Calculated properties

Within r2SCAN ΔSCF on r2SCAN+rVV10 geometries, an In atom (in C2H6In; bonded to 2 C, and to 2 O of the surface) of the adsorbed product of the step InMe3 → InMe2* + Me* on adsorbate-free wurtzite-type ZnO(10-10) (coverage 0.75 per nm²) (remark: its lab check passed, but had no case like this; its calibration, in a metal, may not carry over; the product may have lower forms) is found to have an EB(In 3d5/2) (adsorbate-free surface E_vac = 0, calibrated to one experimental line) of 449.97 eV.